Computed values

gas-phase reaction TiCp2(OEt)2 → TiCp2(OEt) + OEt
functional: CCSD(T)//PBE0-D3(BJ)
remark: not checked against measurements
bond dissociation enthalpy at 298 K: 304.7 kJ/mol

cubic MgO (110) slab model (rock salt, Fm-3m, 10 cation layers, no substrate), at -2% biaxial strain, bare
functional: HSE06 on r²SCAN+rVV10 geometries
remark: not checked against measurements; the k-mesh can miss a band edge
ionisation energy (mean of both faces): 5.38 eV
electron affinity (mean of both faces): 1.87 eV
calculated band gap (counting any surface states): 3.51 eV

gas-phase dissociation SiI(OMe)2 → SiI(OMe) + OCH3
functional: r²SCAN-D4//ωB97X-D3(BJ)
remark: not checked against measurements
bond dissociation energy at 0 K: 2.99 eV

β-PbF2(111), top Pb atom (originally bonded to 7 F) carrying 1 hfac (the surface has 1 F fewer), 1.35 nm² cell
functional: r²SCAN+rVV10
Bader charge of the Pb atom: 1.61 e
total Bader charge of the ligands: -0.90 e
outward displacement of the Pb atom: -0.06 Å
length of the Pb atom's shortest bond to the surface: 2.41 Å
number of the Pb atom's remaining bonds to the surface: 6